First-principles data

Within DFT-r2SCAN, the recoil ejection of H from the surface of Si(100)-(2×1) with one OH–H pair on every dimer, OH all on the same side of the row (kick along the outward normal to the H atom, which has 1 H-Si bond to the surface and lies 0.64 Å below the highest atom, 1.18 nm² cell at 0 K) is found to have a bond length d_H–Si to the substrate before the impulse of 1.49 Å and a Bader effective charge of the struck hydrogen atom before momentum transfer of -0.61 e.